Calculated properties

Task: estimate the DFT-HSE06 result for a Hᵢ-Fᵢ pair in m-hafnium(IV) oxide (total magnetic moment 1 μB for q = -1 and 0 μB for q = -2, metastable configuration at q = -2) (remark: one charge is never the lowest (negative U); the pair isn't bound at some charges; one charge would lose its carrier to a band; such values missed their lab check).
Answer: E(q = -1, R_eq of q = -2) − E(q = -1, R_eq of q = -1) 0.74 eV, Huang–Rhys factor for lattice relaxation after the charge-state change -2 → -1, evaluated in charge state -1 20, effective phonon energy ħΩ in charge state -1, along the -1/-2 configuration coordinate 28 meV, E(q = -2, R_eq of q = -1) − E(q = -2, R_eq of q = -2) 0.54 eV, Huang–Rhys factor for lattice relaxation after the charge-state change -1 → -2, evaluated in charge state -2 13 and effective phonon energy ħΩ in charge state -2, along the -1/-2 configuration coordinate 26 meV